DFT results

MVS gives HfNbCoSi2 [C2/m] (+3% biaxial strain in the (010) plane) a DOS near E_F (about ±0.2 eV) of 0.592 states/eV per atom.
LDA gives BaPdAuGa [R3m, no. 160] a DOS near E_F (about ±0.2 eV) of 0.532 states/eV per atom and a Fermi velocity averaged over the Fermi surface of 5.906 10⁵ m/s.